Calculated properties

1. Mg14GaSn in Amm2, orthorhombic: r2SCAN meta-GGA density of electronic states at εF 0.38 per eV per atom
2. Ca2Ag in P-62m, hexagonal: r2SCAN meta-GGA density of electronic states at εF 0.74 per eV per atom
3. Cr6Ni16Si7 in Fm-3m: r2SCAN meta-GGA density of electronic states at εF 0.57 per eV per atom
4. Mg2Cu4Au3 in C2/m: r2SCAN meta-GGA density of electronic states at εF 0.26 per eV per atom
5. MnV2(PO4)3 in C2/c, monoclinic: r2SCAN+U density of electronic states at εF 0.16 per eV per atom
6. Sr2IrGe in Amm2: r2SCAN meta-GGA density of electronic states at εF 0.48 per eV per atom
7. Mg6PdAg5 in P2/m: r2SCAN meta-GGA density of electronic states at εF 0.29 per eV per atom
8. Hf3Zr3TaN8 in R-3m: r2SCAN meta-GGA density of electronic states at εF 0.24 per eV per atom